Computed values

Q: What does TM give for Y4PdGa12 (Im-3m)?
A: The near-Fermi-level density of states (DOS, window half-width ≈ 0.4 eV) is 0.268 states/eV per atom.

Q: What does r²SCAN give for a neutral Mg vacancy in MgScPd4Sn2 (R-3m) (32-atom cell, from the pure elements)?
A: The E_f is 1.8 eV.

Q: What does HSE06 give for a neutral vacancy on the Se sublattice in Fr4 Se4 Ti1 (I-42m) (36-atom cell)?
A: The theoretical maximum gap around the Fermi energy is 1.830 eV and the theoretical E_gap (HOMO-LUMO) is 0.964 eV.

Task: estimate the HSE06 result for Ga1 Ru1 Sr2 (R3m).
Answer: theoretical energy band gap 0.0 eV